First-principles data

## bixbyite indium oxide [Ia-3, cubic], vanadium atom occupying an indium lattice site, charge 0, spin 1, on the In site with 6 O at a mean 2.19 Å, about C2 symmetry, nucleus: In with 6 O at 2.13 to 2.24 Å, 3.82 Å from the atom with the most spin, mean of 2 alike
PBEsol on HSE06 geometries results
remark: the isotropic part lacks core polarization
Fermi contact hyperfine parameter a of ¹¹⁵In: 39.7 MHz
b(¹¹⁵In) (A∥ = a + 2b): 0.55 MHz

## indium phosphide, S_{P}–O_{P} complex, charge +1, spin 1/2, about Cs symmetry, nucleus: In with 4 P at 2.55 to 2.58 Å, 7.05 Å from the atom with the most spin, mean of 2 alike
r²SCAN on HSE06 geometries results
remark: this charge is never the stable one; the isotropic part lacks core polarization; in a test radical the isotropic part was over 25% off the all-electron value
Fermi contact hyperfine parameter a of ¹¹⁵In: 72.5 MHz
b(¹¹⁵In) (A∥ = a + 2b): 2.70 MHz

## IGZO [P2/m, monoclinic], V_{O}–V_{O} complex, Ga and Zn ordered in rows, charge +1, spin 1/2, on the O site with 3 In and 1 Zn at a mean 2.12 Å and the O site with 3 In and 1 Zn at a mean 2.12 Å, about C2h symmetry, nucleus: In with 4 O at 2.17 to 2.26 Å, 3.3 Å from the atom with the most spin, mean of 2 alike
DD-PBE0 on HSE06 geometries results
remark: this charge is never the stable one; the isotropic part lacks core polarization
Fermi contact hyperfine parameter a of ¹¹⁵In: -320 MHz
b(¹¹⁵In) (A∥ = a + 2b): 30.8 MHz